Calculations on Sb2SeCl (R-3m, #166) (temperature: 900, doping: 20) with a constant relaxation time in r2SCAN with spin-orbit coupling yield a S (n-type, 10²⁰ cm⁻³, 900 K, constant τ) of -70 uV/K and a S (p-type, 10²⁰ cm⁻³, 900 K, constant τ) of -28 uV/K.